Simulation summary

| compound | functional | result | measured |
|---|---|---|---|
| fcc Ag | DFT (PBE) | Poisson's ratio (Hill) 0.361; polycrystalline P-wave velocity 3.582 km/s; aggregate shear-wave velocity V_S 1.670 km/s; Θ_D (elastic) 214.5 K | Poisson's ratio 0.38 (298 K), longitudinal speed of sound 3636 m/s (fcc), transverse speed of sound 1.59 km/s (polycrystal, 293 K), Debye temperature 225 K (fcc, bulk value) |
| bcc Na | DFT-LDA | Poisson's ratio (Hill) 0.339 | Poisson's ratio 0.342 (bcc) |